Calculated properties

HSE06 predicts that B19 TiPt ((001)-plane biaxial strain: -2%) has a lowest optical phonon at the zone centre (negative if imaginary) of 75.74 cm⁻¹.